Computed values

Crystal  Space group  Case  Functional  Remark  Isotropic hyperfine coupling constant of ¹⁷⁷Hf [MHz]  ¹⁷⁷Hf dipolar HFC A_dip (A∥ = A_iso + 2A_dip) [MHz]
hafnia  Pca2₁  defect pair of a N dopant on an O site and a Sc dopant on a Hf site (N_O–Sc_Hf), charge +3, spin 1/2, on the O site with 3 Hf at a mean 2.10 Å, about C1 symmetry, nucleus: Hf with 6 O at 2.04 to 2.23 Å and 1 N at 2.30 Å, 2.3 Å from the atom with the most spin  PBEsol on HSE06 geometries  the electron may be partly the host's own; the isotropic part lacks core polarization  -6.92  0.90